DFT results

According to DFT-r2SCAN, Ni$_{9}$Hf$_{2}$Ca in R$\bar{3}$m has an average volume per atom of 13.2 A^3/atom.